First-principles data

Crystal & Space group & System & Method & Density of states within about 0.2 eV of the Fermi level [states/eV per atom] & Mean Fermi velocity [10⁵ m/s] \\
\hline
TiAuGa2 & P4/mmm & on the lattice of TiAuAl2 & r²SCAN & 0.448 & 5.288 \\